Calculated properties

1. CaYSbS [R3m, no. 160]: PET-OMAD-S (machine-learned potential) formation energy from the elements -1.6 eV per atom